Calculated properties

Crystal	Symmetry	Theory	Result
IrLa₃Rh₂	C2/m	r2SCAN meta-GGA	DOS at the Fermi level (SOC included) 0.34 per eV per atom; E_coh (SOC) 5.54 eV/atom
Ca₂IrPt₃Sn₄	P4̄m2	r2SCAN meta-GGA	DOS at the Fermi level (SOC included) 0.37 per eV per atom
AuNbTi	P4/nmm	r2SCAN meta-GGA	DOS at the Fermi level (SOC included) 0.87 per eV per atom
SnZr₃	Pm3̄m	r2SCAN meta-GGA	DOS at the Fermi level (SOC included) 0.99 per eV per atom
HfTi3C2Se2	P3m1	r2SCAN meta-GGA	DOS at the Fermi level (SOC included) 0.22 per eV per atom
AgCu₄U	F4̄3m	r2SCAN meta-GGA	DOS at the Fermi level (SOC included) 0.74 per eV per atom
AuMnNi	Cmcm	r2SCAN meta-GGA	DOS at the Fermi level (SOC included) 0.38 per eV per atom
TaNb6Al	Pm-3	r2SCAN meta-GGA	DOS at the Fermi level (SOC included) 0.88 per eV per atom; E_coh (SOC) 6.29 eV/atom
AcPPd	P6̄m2	r2SCAN meta-GGA	DOS at the Fermi level (SOC included) 0.23 per eV per atom
NiRuRhPt	I-4m2	r2SCAN meta-GGA	DOS at the Fermi level (SOC included) 0.98 per eV per atom; E_coh (SOC) 5.27 eV/atom
Ca₂P₄PuU	P2/m	r2SCAN meta-GGA	DOS at the Fermi level (SOC included) 0.52 per eV per atom
Ag₃Se₂Te	C2/m	r2SCAN+rVV10	DOS at the Fermi level (SOC included) 0.31 per eV per atom
CuPd₃Sb	P2₁/m	r2SCAN meta-GGA	DOS at the Fermi level (SOC included) 0.28 per eV per atom
Al₄AuCu	P4/mmm	r2SCAN meta-GGA	DOS at the Fermi level (SOC included) 0.26 per eV per atom
Ga₅Ru₆Ta	Cmmm	r2SCAN meta-GGA	DOS at the Fermi level (SOC included) 0.66 per eV per atom
In₄Pd₃Pt₂	C2/m	r2SCAN meta-GGA	DOS at the Fermi level (SOC included) 0.28 per eV per atom